Calculations on LuTeH (P-6m2) with r2SCAN yield an incompressibility of 78 GPa.